DFT results

When YZrMo4 in F-43m is calculated with r2SCAN, the density of states at the Fermi level is 0.73 per eV per atom. We ran r2SCAN+rVV10 on CuCoMnTe3 in P21/m and found that its density of states at the Fermi level is 0.30 per eV per atom. We ran r2SCAN on CaLaIrGe2 in C2/m and found that its density of states at the Fermi level is 0.48 per eV per atom. When BaNi2Ga in R-3m is calculated with r2SCAN, the density of states at the Fermi level is 0.47 per eV per atom. We ran r2SCAN on CeCoSb2 in P4/nmm and found that its density of states at the Fermi level is 1.11 per eV per atom. We ran r2SCAN on LaPd2Au in P4/mmm and found that its density of states at the Fermi level is 0.23 per eV per atom. When Sc4Pd3Cu in P4/mmm is calculated with r2SCAN, the density of states at the Fermi level is 0.58 per eV per atom. We ran r2SCAN on Nb2WSi6 in C222 and found that its density of states at the Fermi level is 0.28 per eV per atom. When Sr2AuZnN in P21/m is calculated with r2SCAN, the density of states at the Fermi level is 0.36 per eV per atom. We ran r2SCAN on Hf4MoZn3 in P4/mmm and found that its density of states at the Fermi level is 0.50 per eV per atom. We ran r2SCAN on ZrTi2Ir2In3 in Amm2 and found that its density of states at the Fermi level is 0.26 per eV per atom. We ran r2SCAN on CoGe2 in Pnnm and found that its density of states at the Fermi level is 0.24 per eV per atom. When Sr4Zn3In in I4/mmm is calculated with r2SCAN, the density of states at the Fermi level is 0.57 per eV per atom. When Y6RhTe2 in Pnma is calculated with r2SCAN+rVV10, the density of states at the Fermi level is 0.53 per eV per atom. When NbGe in Cmcm is calculated with r2SCAN, the density of states at the Fermi level is 0.41 per eV per atom. When GdCr2Si2 in I4/mmm is calculated with r2SCAN, the density of states at the Fermi level is 0.45 per eV per atom. We ran r2SCAN on TaAlGe in F222 and found that its density of states at the Fermi level is 0.30 per eV per atom. We ran r2SCAN on LaCoAs2 in P4/nmm and found that its density of states at the Fermi level is 0.52 per eV per atom. We ran r2SCAN on Ti10CuSb5 in I422 and found that its density of states at the Fermi level is 0.66 per eV per atom. We ran r2SCAN on ScMnP in Pnma and found that its density of states at the Fermi level is 0.26 per eV per atom. We ran r2SCAN on Sc2Ni2Zn in Immm and found that its density of states at the Fermi level is 0.59 per eV per atom. When Ni2PdB in Cmcm is calculated with r2SCAN, the density of states at the Fermi level is 0.59 per eV per atom. When La4RuAg2 in C2/m is calculated with r2SCAN, the density of states at the Fermi level is 0.85 per eV per atom. When K7N12Cl in R-3 is calculated with r2SCAN, the density of states at the Fermi level is 0.40 per eV per atom.